Calculations on Sr3Po2Se (#164) with r²SCAN+rVV10 yield a shortest Sr–Se distance of 3.20 Å and a shortest Sr–Po distance of 3.37 Å.
Calculations on Bi3AsS6 (Cmc21) with HSE06 yield a theoretical energy band gap of 1.95 eV.
Calculations on ordered SrHf0.5Zr0.5As2 (#10) with r2SCAN (remark: metallic, and in good metals electrons carry most of the heat) yield a K/G of 1.49, a longitudinal speed of sound of 4.73 km/s, a transverse speed of sound of 2.81 km/s, a Debye sound velocity v_D of 3.12 km/s, a Debye temp. of 318 K and a minimum lattice thermal conductivity of 0.68 W/mK.
With r²SCAN+rVV10, we obtain for CePuH2Cl4 (#187) a splitting between the top valence band and the next same-spin band of 0.32 eV.